DFT results

Ba4N2ClI [R-3m] | WC (remark: doubtful: it includes the strain energy of another functional's geometry) | ΔH_f: -1.31 eV/atom